Relaxed structures from a DFT study of a free-standing (0001) film of 7 cation layers cut from wurtzite (P63mc) AlN; 2×2 cell, with 3 × (OH⁻ added on the positive face and H⁺ added on the negative face), doped with 1 La for Al per 33 Å² cell

They can include metastable forms, forms that only their symmetry keeps from distorting, and reference structures, such as a clean host or a free molecule. Many lattices were held, and may come from another functional. Learned potentials proposed many of the starting structures, and made any amorphous part.

A film (27 Al, 6 H, 1 La, 28 N and 3 O atoms), relaxed in r2SCAN+rVV10:
65
Lattice="6.2034 0 0 3.1017 5.3723 0 0 0 33.7" pbc="T T F"
H 1.705 0.972 7.021
H 4.828 0.972 7.022
H 6.368 3.641 7.021
N 1.716 0.966 8.044
N 4.816 0.966 8.044
N 6.368 3.654 8.044
N 3.266 3.652 8.065
Al 3.266 1.928 8.612
Al 6.368 1.862 8.644
Al 4.759 4.514 8.612
Al 7.977 4.515 8.613
N 3.266 1.847 10.502
N 6.368 1.862 10.501
N 4.83 4.556 10.502
N 7.905 4.556 10.503
Al 1.724 0.962 11.13
Al 4.808 0.962 11.13
Al 3.266 3.653 11.088
Al 6.367 3.663 11.13
N 1.714 0.969 13.005
N 4.818 0.97 13.004
N 3.266 3.654 12.984
N 6.367 3.653 13.004
Al 3.265 1.868 13.614
Al 6.368 1.864 13.619
Al 4.812 4.548 13.614
Al 7.922 4.548 13.611
N 3.265 1.865 15.496
N 6.368 1.865 15.494
N 4.814 4.55 15.495
N 7.919 4.55 15.489
Al 1.712 0.969 16.112
Al 4.819 0.968 16.105
Al 3.262 3.656 16.111
Al 6.369 3.655 16.106
N 1.71 0.968 17.995
N 4.824 0.97 17.982
N 3.258 3.656 17.991
N 6.37 3.658 17.983
Al 3.273 1.859 18.587
Al 6.362 1.875 18.617
Al 4.818 4.541 18.597
Al 7.911 4.559 18.611
N 3.28 1.849 20.458
N 6.366 1.886 20.504
N 4.813 4.527 20.47
N 7.91 4.569 20.498
Al 1.732 0.958 21.029
Al 3.239 3.631 21.045
Al 4.813 0.975 21.141
Al 6.38 3.685 21.159
O 3.285 3.605 22.807
N 1.696 0.896 22.857
O 4.921 1.095 22.933
N 6.261 3.653 23.032
Al 6.458 1.834 23.393
Al 4.649 4.538 23.374
La 3.222 1.893 24.45
Al 6.533 3.829 24.93
O 7.035 2.156 25.105
N 4.739 4.151 25.205
H 8.538 5.272 25.368
N 7.568 5.19 25.662
H 4.361 4.7 25.968
H 7.582 5.215 26.679

A film (27 Al, 6 H, 1 La, 28 N and 3 O atoms), relaxed in r2SCAN+rVV10:
65
Lattice="6.2034 0 0 3.1017 5.3723 0 0 0 32.9" pbc="T T F"
H 1.495 0.9 6.978
H 4.619 0.9 6.978
H 6.159 3.567 6.978
N 1.507 0.893 8.001
N 4.607 0.893 8.001
N 3.057 3.58 8.021
N 6.159 3.581 8.001
Al 6.159 1.789 8.601
Al 3.057 1.856 8.568
Al 4.55 4.442 8.568
Al 7.768 4.442 8.568
N 3.057 1.774 10.458
N 6.158 1.79 10.457
N 4.621 4.484 10.459
N 7.696 4.483 10.458
Al 3.057 3.58 11.044
Al 1.515 0.889 11.086
Al 4.599 0.889 11.086
Al 6.158 3.591 11.086
N 3.057 3.579 12.94
N 1.504 0.896 12.96
N 4.609 0.894 12.961
N 6.158 3.579 12.961
Al 3.057 1.793 13.57
Al 6.158 1.79 13.577
Al 4.602 4.475 13.568
Al 7.713 4.472 13.569
N 4.603 4.478 15.448
N 3.058 1.789 15.451
N 6.156 1.791 15.454
N 7.711 4.471 15.45
Al 1.504 0.897 16.067
Al 4.609 0.89 16.066
Al 3.058 3.578 16.07
Al 6.153 3.583 16.063
N 1.501 0.905 17.947
N 4.613 0.88 17.945
N 6.145 3.589 17.939
N 3.062 3.571 17.952
Al 3.066 1.774 18.557
Al 6.15 1.804 18.564
Al 4.603 4.491 18.568
Al 7.704 4.457 18.555
N 3.095 1.754 20.44
N 6.136 1.828 20.439
N 7.714 4.421 20.431
N 4.584 4.522 20.451
Al 4.652 0.835 21.04
Al 3.075 3.542 20.984
Al 1.492 0.967 21.068
Al 6.132 3.611 21.11
O 4.854 0.575 22.779
O 3.268 3.442 22.784
N 1.458 1.073 22.913
N 5.987 3.81 22.952
Al 4.45 4.683 23.398
Al 2.615 2.138 23.852
Al 7.22 4.766 23.9
La 5.908 1.927 24.424
O 7.849 3.325 24.845
N 3.628 0.943 24.942
N 4.014 4.727 25.221
H 3.285 4.166 25.651
H 3.355 0.936 25.922
H 4.692 5.043 25.903

A film (27 Al, 6 H, 1 La, 28 N and 3 O atoms), relaxed in r2SCAN+rVV10:
65
Lattice="6.2034 0 0 3.1017 5.3723 0 0 0 33" pbc="T T F"
H 1.494 0.832 7.004
H 4.621 0.832 7.004
H 6.16 3.496 7.004
N 1.508 0.824 8.027
N 4.608 0.824 8.027
N 3.059 3.511 8.047
N 6.16 3.512 8.027
Al 6.16 1.72 8.628
Al 3.058 1.787 8.593
Al 4.552 4.373 8.593
Al 7.769 4.373 8.593
N 3.058 1.705 10.484
N 6.16 1.721 10.485
N 4.623 4.415 10.484
N 7.697 4.415 10.484
Al 1.517 0.82 11.113
Al 4.601 0.82 11.113
Al 3.058 3.511 11.069
Al 6.16 3.522 11.113
N 1.506 0.827 12.988
N 4.611 0.827 12.988
N 3.058 3.511 12.965
N 6.16 3.51 12.989
Al 3.059 1.726 13.596
Al 6.16 1.721 13.605
Al 4.604 4.405 13.594
Al 7.715 4.405 13.596
N 3.061 1.722 15.477
N 6.162 1.722 15.483
N 4.605 4.407 15.474
N 7.713 4.406 15.477
Al 1.511 0.825 16.093
Al 4.611 0.824 16.095
Al 3.058 3.511 16.097
Al 6.156 3.516 16.089
N 1.515 0.826 17.973
N 4.616 0.822 17.977
N 3.054 3.507 17.979
N 6.148 3.521 17.966
Al 3.066 1.715 18.593
Al 6.17 1.732 18.58
Al 4.6 4.411 18.599
Al 7.701 4.4 18.587
N 6.186 1.746 20.442
N 3.089 1.707 20.484
N 4.572 4.416 20.488
N 7.694 4.387 20.466
Al 4.666 0.809 21.047
Al 1.515 0.848 21.098
Al 3.026 3.492 21.054
Al 6.135 3.52 21.122
O 4.934 0.74 22.771
O 3.038 3.457 22.901
N 1.518 0.857 22.961
N 5.978 3.542 22.967
Al 4.471 4.45 23.469
Al 6.071 1.859 23.749
Al 2.701 1.953 23.934
La 7.468 4.643 24.519
N 4.334 1.735 24.91
O 7.497 2.385 25.001
N 4.029 4.746 25.27
H 1.078 0.299 25.669
H 4.286 2.038 25.884
H 4.064 4.042 25.996

A film (27 Al, 6 H, 1 La, 28 N and 3 O atoms), relaxed in r2SCAN+rVV10:
65
Lattice="6.2034 0 0 3.1017 5.3723 0 0 0 33" pbc="T T F"
H 1.633 1.037 6.985
H 4.76 1.036 6.985
H 6.298 3.702 6.985
N 1.646 1.029 8.008
N 4.746 1.029 8.008
N 3.196 3.715 8.028
N 6.298 3.717 8.008
Al 6.298 1.925 8.609
Al 3.196 1.991 8.575
Al 4.689 4.578 8.575
Al 7.907 4.577 8.575
N 3.196 1.909 10.465
N 6.298 1.926 10.465
N 4.761 4.62 10.465
N 7.835 4.62 10.465
Al 3.196 3.716 11.05
Al 1.654 1.025 11.093
Al 4.738 1.025 11.093
Al 6.298 3.727 11.093
N 3.195 3.715 12.946
N 1.642 1.031 12.968
N 4.747 1.031 12.968
N 6.297 3.715 12.968
Al 3.194 1.929 13.577
Al 6.296 1.926 13.583
Al 4.741 4.609 13.576
Al 7.851 4.609 13.576
N 3.194 1.925 15.458
N 6.296 1.928 15.459
N 4.742 4.611 15.457
N 7.848 4.611 15.457
Al 1.64 1.029 16.073
Al 4.748 1.031 16.071
Al 3.194 3.715 16.076
Al 6.295 3.719 16.073
N 1.637 1.028 17.953
N 4.755 1.032 17.95
N 3.193 3.708 17.957
N 6.295 3.723 17.953
Al 3.195 1.91 18.557
Al 6.299 1.938 18.575
Al 4.742 4.611 18.577
Al 7.848 4.614 18.567
N 3.201 1.882 20.432
N 7.859 4.624 20.445
N 6.301 1.959 20.466
N 4.727 4.608 20.455
Al 4.774 1.043 21.024
Al 3.189 3.676 21.021
Al 1.627 1.028 21.08
Al 6.291 3.755 21.11
O 3.095 3.484 22.758
O 4.795 1.046 22.883
N 1.63 1.072 22.947
N 6.344 3.923 22.957
Al 3.23 0.301 23.489
Al 7.767 3.007 23.736
Al 6.278 0.581 23.909
La 4.651 3.169 24.505
N 8.739 4.444 24.908
O 6.6 2.024 24.973
N 3.186 0.837 25.282
H 2.306 1.174 25.67
H 8.503 4.636 25.882
H 3.772 0.459 26.015

A film (27 Al, 6 H, 1 La, 28 N and 3 O atoms), relaxed in r2SCAN+rVV10:
65
Lattice="6.2034 0 0 3.1017 5.3723 0 0 0 33" pbc="T T F"
H 1.522 0.781 7.013
H 4.648 0.781 7.013
H 6.187 3.446 7.013
N 1.535 0.773 8.036
N 4.635 0.773 8.036
N 6.187 3.461 8.036
N 3.085 3.46 8.056
Al 3.085 1.736 8.603
Al 6.187 1.669 8.637
Al 4.578 4.322 8.603
Al 7.796 4.322 8.603
N 3.085 1.653 10.493
N 6.187 1.669 10.493
N 4.65 4.364 10.493
N 7.725 4.363 10.493
Al 1.543 0.769 11.121
Al 4.627 0.769 11.121
Al 3.085 3.46 11.079
Al 6.187 3.471 11.121
N 1.533 0.776 12.996
N 4.638 0.774 12.996
N 3.087 3.459 12.975
N 6.188 3.459 12.995
Al 3.087 1.673 13.605
Al 6.187 1.671 13.611
Al 4.633 4.354 13.604
Al 7.743 4.352 13.604
N 3.088 1.668 15.487
N 6.185 1.674 15.487
N 4.635 4.358 15.484
N 7.743 4.353 15.485
Al 1.531 0.778 16.099
Al 4.641 0.771 16.103
Al 3.089 3.458 16.104
Al 6.187 3.465 16.102
N 1.521 0.786 17.976
N 4.646 0.762 17.985
N 3.095 3.449 17.984
N 6.184 3.474 17.981
Al 3.087 1.65 18.584
Al 6.18 1.69 18.606
Al 7.748 4.339 18.599
Al 4.633 4.373 18.6
N 3.101 1.612 20.454
N 6.157 1.724 20.493
N 7.777 4.313 20.487
N 4.621 4.402 20.474
Al 4.657 0.729 21.034
Al 1.515 0.818 21.12
Al 3.142 3.396 21.063
Al 6.17 3.54 21.132
O 4.878 0.591 22.838
O 3.414 3.105 22.782
N 1.383 1.053 22.948
N 6.113 3.654 22.995
Al 6.014 1.88 23.431
Al 2.544 2.067 23.923
Al 7.247 4.727 23.943
La 4.255 4.605 24.42
O 2.072 3.579 24.874
N 3.2 0.637 24.987
N 6.004 1.598 25.29
H 5.175 1.371 25.819
H 6.636 2.168 25.844
H 3.36 0.705 25.987

A bulk crystal (LaN), relaxed in r2SCAN+rVV10 with the lattice free:
{"group": "Fm-3m", "cell": {"a": 5.292}, "sites": [["La", "4a", 0, 0, 0], ["N", "4b", 0, 0, 0.5]]}

A film (27 Al, 6 H, 1 La, 28 N and 3 O atoms), relaxed in r2SCAN+rVV10:
65
Lattice="6.2034 0 0 3.1017 5.3723 0 0 0 33.1" pbc="T T F"
H 1.542 0.921 6.994
H 4.633 0.92 6.995
H 6.189 3.616 6.995
N 1.541 0.922 8.017
N 4.634 0.922 8.018
N 3.087 3.611 8.038
N 6.189 3.616 8.018
Al 6.189 1.819 8.602
Al 3.087 1.889 8.59
Al 4.578 4.472 8.591
Al 7.8 4.471 8.591
N 3.087 1.807 10.483
N 6.189 1.818 10.454
N 4.648 4.511 10.483
N 7.729 4.511 10.484
Al 1.537 0.923 11.097
Al 4.637 0.924 11.096
Al 3.087 3.609 11.087
Al 6.188 3.609 11.094
N 1.522 0.932 12.967
N 4.655 0.934 12.965
N 3.087 3.609 13.003
N 6.188 3.586 12.962
Al 3.088 1.793 13.58
Al 6.19 1.816 13.622
Al 4.662 4.515 13.575
Al 7.714 4.517 13.568
N 3.089 1.644 15.427
N 4.796 4.589 15.418
N 7.57 4.598 15.405
N 6.193 1.811 15.567
Al 4.611 0.904 16.148
Al 6.189 3.635 16.149
Al 1.57 0.899 16.151
La 3.07 3.629 16.434
N 1.559 0.88 18.116
N 4.651 0.877 18.111
N 6.212 3.6 18.114
N 3.088 3.585 18.744
Al 6.202 1.799 18.781
Al 3.116 1.721 18.897
Al 4.715 4.487 18.934
Al 7.691 4.509 18.987
N 3.142 1.693 20.73
N 6.211 1.811 20.695
N 4.73 4.465 20.782
N 7.718 4.501 20.874
Al 3.12 3.531 21.154
Al 1.566 0.89 21.291
Al 4.683 0.919 21.442
Al 6.211 3.576 21.553
O 3.188 3.417 23.003
N 1.574 0.874 23.076
O 4.669 1.131 23.22
N 6.079 3.6 23.468
Al 4.428 4.535 23.727
Al 2.968 1.741 23.957
Al 6.437 1.723 24.076
Al 7.628 4.35 24.497
O 1.686 2.621 25.032
N 3.137 5.252 24.997
N 3.469 0.396 25.411
H 2.614 0.196 25.929
H 3.255 5.166 26.005
H 4.074 0.833 26.106

A film (27 Al, 6 H, 1 La, 28 N and 3 O atoms), relaxed in r2SCAN+rVV10:
65
Lattice="6.2034 0 0 3.1017 5.3723 0 0 0 33.1" pbc="T T F"
H 4.655 0.927 7
H 1.533 0.95 6.995
H 6.215 3.586 6.997
N 1.543 0.925 8.018
N 4.643 0.921 8.023
N 3.088 3.605 8.042
N 6.197 3.607 8.019
Al 6.193 1.816 8.625
Al 3.095 1.882 8.593
Al 4.586 4.47 8.571
Al 7.803 4.472 8.594
N 3.1 1.8 10.485
N 6.194 1.816 10.484
N 4.66 4.513 10.454
N 7.735 4.515 10.487
Al 1.554 0.908 11.098
Al 4.638 0.917 11.133
Al 3.105 3.612 11.054
Al 6.188 3.624 11.096
N 3.114 3.616 12.943
N 1.544 0.906 12.967
N 4.649 0.922 13.03
N 6.178 3.616 12.963
Al 3.069 1.839 13.58
Al 6.227 1.836 13.583
Al 4.642 4.503 13.618
Al 7.752 4.465 13.569
N 2.939 1.911 15.425
N 6.365 1.917 15.421
N 7.749 4.3 15.405
N 4.643 4.507 15.572
Al 1.547 0.961 16.161
Al 3.065 3.591 16.161
Al 6.225 3.595 16.157
La 4.66 0.901 16.401
N 1.53 0.955 18.128
N 3.061 3.629 18.129
N 6.207 3.628 18.123
N 4.648 0.935 18.689
Al 4.639 4.515 18.77
Al 3.052 1.861 18.9
Al 6.222 1.882 18.944
Al 7.723 4.48 18.98
N 3.048 1.87 20.742
N 4.636 4.502 20.684
N 6.225 1.906 20.807
N 7.721 4.504 20.879
Al 1.54 0.937 21.297
Al 4.638 0.993 21.327
Al 3.085 3.614 21.341
Al 6.171 3.644 21.552
N 1.591 0.875 23.085
O 3.185 3.481 23.122
O 4.638 1.158 23.158
N 6.072 3.64 23.477
Al 4.453 4.583 23.819
Al 2.979 1.743 23.973
Al 6.426 1.752 24.043
Al 7.647 4.364 24.5
O 1.671 2.631 25.035
N 3.126 5.32 25.027
N 3.489 0.422 25.423
H 2.641 0.238 25.959
H 3.217 5.311 26.04
H 4.108 0.858 26.105

A film (27 Al, 6 H, 1 La, 28 N and 3 O atoms), relaxed in r2SCAN+rVV10:
65
Lattice="6.2034 0 0 3.1017 5.3723 0 0 0 33.1" pbc="T T F"
H 1.541 0.916 6.979
H 4.704 0.916 6.98
H 6.225 3.596 6.984
N 1.57 0.921 8.002
N 4.676 0.921 8.002
N 3.123 3.615 8.024
N 6.225 3.611 8.007
Al 6.225 1.821 8.609
Al 3.123 1.885 8.553
Al 4.618 4.47 8.576
Al 7.832 4.471 8.577
N 3.122 1.797 10.436
N 6.225 1.818 10.468
N 4.691 4.506 10.469
N 7.759 4.507 10.47
Al 3.124 3.594 11.036
Al 1.59 0.918 11.08
Al 4.656 0.92 11.079
Al 6.225 3.615 11.116
N 1.587 0.928 12.948
N 4.658 0.931 12.946
N 3.124 3.584 12.924
N 6.226 3.603 13.014
Al 3.122 1.818 13.603
Al 6.225 1.779 13.565
Al 4.64 4.514 13.559
Al 7.811 4.516 13.552
N 6.225 1.618 15.402
N 4.505 4.591 15.4
N 7.955 4.6 15.387
N 3.12 1.811 15.561
Al 1.537 0.895 16.145
Al 4.706 0.898 16.141
Al 3.122 3.639 16.145
La 6.24 3.61 16.37
N 1.54 0.899 18.114
N 4.681 0.897 18.107
N 3.099 3.617 18.116
N 6.221 3.603 18.648
Al 3.115 1.8 18.724
Al 6.201 1.775 18.923
Al 4.626 4.498 18.91
Al 7.789 4.522 18.955
N 3.124 1.785 20.623
N 6.198 1.774 20.791
N 4.609 4.476 20.775
N 7.78 4.514 20.86
Al 1.573 0.904 21.28
Al 3.096 3.539 21.32
Al 4.654 0.936 21.432
Al 6.194 3.589 21.44
N 1.641 0.882 23.068
O 3.206 3.418 23.101
O 4.654 1.135 23.217
N 6.122 3.613 23.405
Al 4.492 4.554 23.742
Al 2.992 1.727 24.014
Al 6.465 1.739 24.032
Al 7.669 4.346 24.471
O 1.679 2.619 25.044
N 3.169 5.28 24.981
N 3.501 0.376 25.433
H 2.663 0.162 25.972
H 3.281 5.245 25.993
H 4.128 0.792 26.121

A film (27 Al, 6 H, 1 La, 28 N and 3 O atoms), relaxed in r2SCAN+rVV10:
65
Lattice="6.2034 0 0 3.1017 5.3723 0 0 0 33.1" pbc="T T F"
La 7.764 4.364 7.007
H 1.561 0.901 7.272
H 4.664 1.789 7.287
N 4.663 1.134 8.085
N 3.156 3.589 8.233
N 6.17 3.589 8.235
N 1.561 0.926 8.296
Al 4.663 4.446 8.838
Al 3.116 1.877 8.869
Al 6.21 1.877 8.87
H 7.766 4.428 9.85
N 3.114 1.787 10.749
N 6.213 1.787 10.749
N 4.663 4.491 10.75
N 7.766 4.484 10.875
Al 1.562 0.894 11.375
Al 4.663 0.922 11.389
Al 3.14 3.577 11.372
Al 6.187 3.578 11.371
N 1.563 0.9 13.259
N 4.663 0.902 13.264
N 3.117 3.581 13.256
N 6.21 3.582 13.255
Al 3.112 1.795 13.882
Al 6.216 1.795 13.877
Al 4.664 4.48 13.876
Al 7.766 4.476 13.868
N 7.767 4.479 15.745
N 3.113 1.793 15.764
N 6.217 1.794 15.755
N 4.664 4.479 15.757
Al 1.559 0.896 16.375
Al 4.67 0.892 16.367
Al 3.109 3.589 16.373
Al 6.22 3.586 16.367
N 4.675 0.89 18.245
N 6.224 3.588 18.244
N 1.557 0.894 18.257
N 3.103 3.59 18.256
Al 3.125 1.788 18.831
Al 6.21 1.807 18.874
Al 4.672 4.465 18.86
Al 7.756 4.484 18.902
N 3.137 1.781 20.687
N 4.671 4.448 20.734
N 6.214 1.821 20.751
N 7.758 4.49 20.818
Al 1.577 0.895 21.249
Al 3.114 3.548 21.286
Al 4.675 0.933 21.397
Al 6.208 3.587 21.501
N 1.619 0.865 23.047
O 3.2 3.433 23.079
O 4.669 1.122 23.191
N 6.114 3.605 23.433
Al 4.482 4.549 23.749
Al 2.993 1.715 23.971
Al 6.463 1.723 24.032
Al 7.676 4.334 24.475
O 1.696 2.602 25.025
N 3.17 5.274 24.99
N 3.506 0.375 25.409
H 2.664 0.169 25.946
H 3.28 5.241 26.002
H 4.123 0.81 26.093

A film (27 Al, 6 H, 1 La, 28 N and 3 O atoms), relaxed in r2SCAN+rVV10:
65
Lattice="6.2034 0 0 3.1017 5.3723 0 0 0 33.1" pbc="T T F"
La 6.219 2.065 6.994
H 2.108 0.481 7.266
H 4.128 0.479 7.267
N 1.681 0.826 8.14
N 4.555 0.825 8.14
N 3.119 3.574 8.281
N 6.22 3.675 8.295
Al 3.118 1.842 8.858
Al 4.63 4.442 8.871
Al 7.81 4.441 8.871
H 6.221 1.867 9.851
N 3.118 1.795 10.751
N 4.663 4.508 10.77
N 7.776 4.508 10.77
N 6.22 1.812 10.873
Al 1.592 0.899 11.4
Al 4.644 0.9 11.399
Al 3.118 3.6 11.365
Al 6.219 3.643 11.38
N 1.569 0.92 13.275
N 4.667 0.921 13.274
N 3.118 3.599 13.258
N 6.219 3.609 13.264
Al 3.118 1.817 13.893
Al 6.22 1.819 13.885
Al 4.665 4.497 13.883
Al 7.773 4.498 13.878
N 3.118 1.815 15.775
N 6.221 1.817 15.763
N 4.667 4.499 15.766
N 7.772 4.5 15.756
Al 1.563 0.917 16.384
Al 4.675 0.914 16.377
Al 3.113 3.61 16.385
Al 6.224 3.608 16.377
N 1.56 0.915 18.266
N 4.679 0.912 18.256
N 3.107 3.612 18.268
N 6.227 3.611 18.254
Al 3.128 1.809 18.842
Al 6.213 1.83 18.885
Al 4.675 4.487 18.871
Al 7.759 4.507 18.912
N 3.14 1.802 20.698
N 4.674 4.47 20.745
N 6.217 1.843 20.763
N 7.761 4.512 20.829
Al 1.58 0.916 21.261
Al 3.117 3.57 21.297
Al 4.678 0.955 21.408
Al 6.211 3.608 21.512
N 1.622 0.886 23.059
O 3.203 3.454 23.09
O 4.672 1.143 23.203
N 6.116 3.626 23.445
Al 4.485 4.57 23.761
Al 2.996 1.737 23.983
Al 6.466 1.745 24.044
Al 7.678 4.357 24.487
O 1.699 2.624 25.037
N 3.172 5.295 25.002
N 3.508 0.397 25.422
H 2.666 0.191 25.959
H 3.282 5.262 26.014
H 4.125 0.832 26.106
